DFT results

Y₃LuSi₄ (Cm) was studied in r2SCAN+SOC, where its V/N equals 21.2 A^3/atom.

Within HSE06, the (10-11) surface of Zr3O2 (R-3c) (9.2 Å film) is found to have a density of electronic states g(E) within roughly 0.2 eV on either side of the Fermi level of 0.423 states/eV per atom.

Within LDA, a neutral tellurium antisite on the lead site (TePb) (next to 6 Se) in Pb₈SSe₆Te (Cmmm) (vs. pure elements, 32 atoms/cell) (remark: doubtful: it includes the strain energy of another functional's geometry) is found to have an E_f of 1.97 eV.

Within LDA, a neutral Ti-on-Ta antisite (site 1 of 2) in Ta2TiC3 (P-3m1) (48-atom cell, from the pure elements) (remark: doubtful: it includes the strain energy of another functional's geometry) is found to have an E_f of -0.84 eV.

The (0001) face of Rh₂Cu₂Zn₃ (R-3m) (6.0-Å-thick slab) was studied in HSE06, where its work function equals 4.45 eV.

Within r2SCAN, Ti substituting for Mn in V3MnGa2C2 (P3m1) (1 in 4) is found to have a lattice constant a of 2.924 Å, a unit-cell edge length c of 12.79 Å, an average distance from the dopant site to its 3 nearest neighbors of 2.068 Å and a ΔV_atom/V_atom of 0.893 %.

Within PBEsol, the (101) face of VSn (I4/mmm) (12.4-Å-thick slab) is found to have a surface energy γ of 1.58 J m-2.

InGaSe₃ (P2₁/m) was studied in LDA, where its CBM effective mass equals 0.10 mₑ.

The neutral copper vacancy (VCu) (11-fold site) in AgCu₅P (P4/mmm) (vs. pure elements, 28 atoms/cell) was studied in PET-OMAD-S (machine-learned potential), where its E_f equals 0.69 eV.

Within r2SCAN, Ti₂Ru₆B (Fm-3m) is found to have a ΔE_f of -0.34 eV/atom.

A film with its surfaces parallel to the (100) planes of Ti₂PtNi₂ (about 10 Å thick, orientation given in the ordered crystal's axes, with palladium in place of the outermost nickel) was studied in HSE06, where its work function equals 3.93 eV.

The neutral nitrogen vacancy (VN) in ε-dititanium nitride (P4₂/mnm) (supercell of 24 atoms, under titanium-rich conditions) was studied in PET-MAD-S 1.6 (machine-learned potential), where its E_f equals 0.35 eV.

Within vdW-DF2, Co₂CuSn₄ (C2/m) is found to have a calculated band gap of 0.00 eV.

Within PBEsol, the (100) face of thallium gallium diselenide (TlGaSe₂) (I4/mcm) (4.0-Å-thick slab) is found to have an electron affinity (EA) of 4.62 eV.

Within HSE03+SOC, TaW₂Mo (Fm-3m) is found to have a density of electronic states g(E) within roughly 0.2 eV on either side of the Fermi level of 0.332 states/eV per atom and a mean carrier speed at the Fermi energy of 8.030 10⁵ m/s.

Within LDA, Rb₂In₂As₂O (C2/m) is found to have a CBM effective mass of 0.12 mₑ.